Calculated properties

a-InGaZnO$_{4}$ at a low density of 5.53 g/cm³, In atom (neighbours O at 2.06, 2.15, 2.20, 2.22, 2.23 and 2.23 Å; nearest metal Zn at 3.07 Å; 5.24 Å from the defect) at an O vacancy holding one H (charge 0; as H on metal; the missing O was bonded to 2 In and 1 Zn; nearest metals Zn at 1.9 Å, In at 2.2 Å, In at 2.2 Å, In at 3.2 Å and Zn at 3.2 Å)
functional: r2SCAN
remark: not checked against measurements; a learned potential made the glass; it may ionize in a larger cell; this method's Ga and In couplings were 30 to 70% too small in two measured radicals; the isotropic part lacks core polarization; this form is never the stable one in HSE06
Fermi contact term for ¹¹⁵In: 61.0 MHz
¹¹⁵In A-tensor principal value (smallest by absolute value): 60.1 MHz
¹¹⁵In hyperfine coupling tensor principal component (intermediate in magnitude): 60.6 MHz
principal value of A(¹¹⁵In) with the largest magnitude: 62.3 MHz